First-principles data

## an O vacancy near the interface of HfO2 on GaAs(110), 0.0 Å into the GaAs from interface 1, the upper (110) face of GaAs against HfO2, at a site bonded to 1 Ga + 1 Hf
HSE06 hybrid DFT results
remark: one site in one model
net spin polarization N↑ − N↓ in charge state 0: 0.00 μB
shortest distance between neighbouring atoms across the vacancy, Ga-Hf, charge state 0: 2.97 Å